Task: estimate the band alignment (HSE06, as a correction to r2SCAN+rVV10) result for the (010) surface of Cs3KW2S8 in Pbcn (against: water).
Answer: HER driving force of conduction-band electrons at pH 7 from HSE06 1.55 eV, HSE06 driving force for water oxidation at pH 7 0.14 eV and limiting driving force for water splitting at pH 7 (HSE06) 0.14 eV

Q: What does r²SCAN give for trigonal I₆PbSn in P3̄m1?
A: The ion-clamped dielectric constant (r²SCAN) is 4.41.

Task: estimate the r2SCAN+rVV10 result for Sn3Se2S in Pnma.
Answer: magnetic moment per atom 0.00 μ_B/atom

Task: estimate the r2SCANh result for Bi5Ti2Ta15Nb2O54 in P1.
Answer: enthalpy of formation -2.80 eV per atom

Task: estimate the r²SCAN result for tetragonal AlHfTi₂(100) surface in I4/mmm.
Answer: workfunction 3.98 eV

Task: estimate the r2SCAN+rVV10 result for monoclinic Cd₃ClHHg₂O₅ in C2/m.
Answer: ρ_calc 7.76 g/cm^3, energy above the convex hull of competing phases 33 meV per atom and cohesive energy 2.95 eV per atom

Q: What does r²SCAN give for triclinic Al₃₀MnO₄₈Si in P1?
A: The bulk modulus is 252 GPa.

Q: What does r²SCAN give for orthorhombic Ni₇Sn₆Zr₆ in C222?
A: The enthalpy of formation is -0.67 eV per atom.

Task: estimate the r²SCAN result for rhombohedral Ca₃Ir₂(0001) surface in R3̄.
Answer: γ_surf 0.57 J/m^2

Task: estimate the r²SCAN result for orthorhombic Al₂CS(110) surface in C222.
Answer: γ_surf 1.71 J/m^2

Q: What does r²SCAN give for orthorhombic C₄Hf₃N₂Sc₂Zr(001) surface in Pmma (slab: large)?
A: The adsorption energy of CO calculated with the r²SCAN functional is -0.73 eV.

Q: What does r²SCAN give for triclinic As₅Mg₂Sn₂Tl(011) surface in P1 (remark: may be polar)?
A: The γ_surf is 0.66 J/m^2.

Task: estimate the r²SCAN result for rhombohedral CCaO₃ in R3m.
Answer: magnetic moment per atom 0.00 μ_B/atom

Task: estimate the HSE06 result for PbMn13SeS13 in P1.
Answer: mean atomic volume 18.5 Å³/atom

Task: estimate the r²SCAN result for the H interstitial (Hᵢ) in trigonal Li₂MnTe₂ in P3̄m1.
Answer: binding energy (BE) of one additional H atom -0.96 eV, excess volume of the cell with one added H atom over the pristine cell 102.7 Å^3 and net spin moment change of the simulation cell after inserting one hydrogen atom 1 μ_B

Task: estimate the HSE06 result for RhGeF6 in P-1 (remark: the magnetic order is undecided).
Answer: magnetic moment per atom 0.12 μ_B/atom